Simulation summary

formula & space group & case & method & remark & result \\
\hline
the reaction cyclo[CH2CH2CH2CH2CH]* → cyclo[CH2CH2CH2CHCH]* + H* on Al/Ni-terminated NiAl(110) & - & - & optB88-vdW//rev-vdW-DF2 & not checked against measurements & energy change of the surface reaction, each species adsorbed on its own 0.00 eV \\
zinc blende cadmium(II) telluride & - & $\mathrm{H_{i}}$ center, charge -1, C2v symmetry, local vibrational mode: the highest of 3, an asymmetric Cd-H-Cd stretch & r²SCAN & - & harmonic frequency 1125 cm^-1; harmonic frequency calculated in the 64-atom host supercell with one k-point 1134 cm^-1; harmonic frequency with the defect's H replaced by D 797 cm^-1 \\
monoclinic zirconium(IV) oxide & - & $\mathrm{V_{Zr}}$ center, spin-1/2 center with charge -3 and roughly C1 symmetry & PBEsol on HSE06 geometries & this charge is never the stable one & total net spin on oxygen atoms 1.02 electrons; total net spin on zirconium atoms -0.02 electrons \\
gas-phase reaction MgEtCl → MgCl + Et & - & - & a collision-limit estimate on r2SCAN-D4//PBE0-D3(BJ) & not checked against measurements & upper-bound log10 k(p→∞) at 200 °C, with k in s⁻¹ -4.5; upper-bound log10 k(p→∞) at 300 °C, with k in s⁻¹ -0.5; upper-bound log10 k(p→∞) at 400 °C, with k in s⁻¹ 2.2 \\
reaction [Cu(H$_{2}$O)$_{4}$]⁺ + Br⁻ ⇌ [CuBr(H$_{2}$O)$_{3}$] + H$_{2}$O in aqueous solution & - & - & r2SCAN-D4/SMD//B3LYP-D4 with no outer waters & the same calculation in ωB97M-V/SMD missed its lab check; the method's mean absolute error on like measurements is 8.8 log units & decadic logarithm of the complexation constant at 25 °C 11.2 \\
low-cristobalite SiO$_{2}$ (101) facet terminated by single silanols at 4.9/nm² & - & surface O atom (bonded to Si, and to Hf of the adsorbate; 0.3 Å below the adsorbate-free surface's top heavy atom) beside the adsorbed product of the step O-Hf(C5H5)(NMe2)2* → O-Hf(C5H5)(NMeCH2)* + HNMe2 (earlier: HfCp(NMe2)3 binds at O-H and loses NMe2 as HNMe2), surface coverage 0.61 nm⁻² & PBEsol ΔSCF on r2SCAN+rVV10 geometries & its lab check passed, but had no case like this; the product may have lower forms & O 1s binding energy (referenced to the vacuum level of the adsorbate-free surface, calibrated to one measured line) 536.55 eV; E$_{B}$(O 1s) − E$_{B}$(substrate O 1s) -1.39 eV \\
gas-phase abstraction Cu(iPr-amd) + H → Cu(CH3CH(CH3)NC(CH2)NCH(CH3)CH3) + H2 & - & iPr-amd: N,N'-diisopropylacetamidinate & PW6B95-D3(BJ)//ωB97X-D3(BJ) & the same calculation in ωB97M-V missed its lab check on transition metals' reaction enthalpies & heat of reaction ΔH at 298 K -33.2 kJ mol⁻¹ \\
corundum (aluminum(III) oxide) & - & ($\mathrm{H_{i}}$ + $\mathrm{C_{Al}}$) complex, charge -1, spin 1/2, about C1 symmetry, nucleus: H with 1 C at 1.05 Å, part of the defect, 1.05 Å from the atom with the most spin & PBEsol on HSE06 geometries & this charge is never the stable one & ¹H isotropic hyperfine coupling constant -12.5 MHz; ¹H dipolar hyperfine coupling T (A∥ = a$_{iso}$ + 2T) 19.4 MHz; integrated spin magnetization in the atom's Voronoi volume 0.028 electrons \\
rhombohedral diantimony tritelluride & R$\bar{3}$m & $\mathrm{W_{Sb}}$ center, atoms exchanged with reservoirs of the pure elements & rev-vdW-DF2 with HSE06 band edges & an unsure finite-size correction; not checked against measurements & formation energy with the Fermi level at midgap 1.90 eV; preferred defect charge q with the electron chemical potential at mid-gap 0.00 e \\
gaseous C3F3 & - & name: trifluoropropargyl radical & ωB97M-V//ωB97X-D3(BJ) & not checked against measurements & IE_v 9.15 eV; VEA 1.12 eV; vertical detachment energy of the anion 3.05 eV \\
the gas-phase reaction Si(CH3)2(N(CH3)2)2 + SiH(NH2)3 → SiH(CH3)2(N(CH3)2) + Si(NH2)3(N(CH3)2) & - & second reactant: a molecular model of a hydride on nitride; surface modeled: silicon nitride & PW6B95-D3(BJ)//ωB97X-D3(BJ) & not checked against measurements & heat of reaction ΔH at 298 K -0.7 kJ mol⁻¹ \\
hexagonal wurtzite Zn$_{0.67}$Mg$_{0.33}$O having Li on 8.33% of its cation sites and compensating vacancies on 4.17% of its O sites & - & fully relaxed Zn$_{28}$Mg$_{16}$Li$_{4}$O$_{46}$ supercell, one special quasi-random structure & PBEsol & not checked against measurements & lattice parameter a 3.258 Å; c-axis lattice constant 5.167 Å \\